MgTaRh2 [No. 123], (1 1 0) slab, 8.6 Å thick film by HSE06 (remark: doubtful: it includes the strain energy of another functional's geometry) → surface energy 1.90 J/m2